DFT results

Compound  Symmetry  Case  Functional  net spin magnetic moment per cell [μB]  Largest local magnetic moment (spin contribution) [μB]
LaSbO4  C2/c, No. 15  P atom occupying an O lattice site (PO) (4-fold site), site fraction 1/16  DFT (PBEsol)  1  0.404
sillimanite (Al2SiO5)  -  Mn atom occupying an Al lattice site (MnAl) (6-fold site), site fraction 1/8  DFT (r2SCAN)  4  3.448